Computed values

crystal, method, result
β-Ba2TiO4(10-1) grown on pyrochlore lanthanum zirconate (110), r2SCAN+rVV10, work of interfacial separation 0.968 J/m²; shortest interatomic distance across the interface 2.04 Å; interface dipole -0.832 eV
cubic TiW(100) [bcc (100)] grown on orthorhombic platinum dioxide (110), r2SCAN+rVV10, shortest interatomic distance across the interface 1.88 Å; interface dipole -3.62 eV
Pb(001) on VC(001) (rock salt structure), r2SCAN+rVV10, work of separation (WoS) 0.920 J/m²; interfacial work of adhesion (bounded above by 2γ of the metal) 0.922 J/m²; equilibrium contact angle 12.3 °; interfacial separation 2.67 Å
P6/mmm YSi2(11-20) on I4/mcm Mo5Si3(100), r2SCAN+rVV10, work of interfacial separation 3.00 J/m²; shortest interatomic distance across the interface 2.48 Å; work function of YSi2 minus that of Mo5Si3 -0.511 eV